bare Al(111) substrate, ordered monolayer of the sulfonic acid C18H38O3S (R-SO3H → RSO3* + ½ H2, R = octadecyl), coverage 4.84 molecules nm⁻², 1 per surface cell / BEEF-vdW on rev-vdW-DF2 geometries (remark: this kind of calculation missed its lab check; such changes were mostly too negative; a thicker slab binds a little more weakly) / change in work function on coating -1.85 eV
bare rutile TiO2(110), ordered monolayer of the phosphonic acid C7H9O3P (R-PO(OH)2 → RPO3H* + H*, R = benzyl, H* on a surface anion), 3.49 molecules per nm², 2 per cell / BEEF-vdW on rev-vdW-DF2 geometries (remark: this kind of calculation missed its lab check; sensitive to the slab's thickness; such changes were mostly too negative; protons moved, so the layer isn't quite the equation's product) / change in work function on coating (the step in the vacuum level, with no band bending) -1.44 eV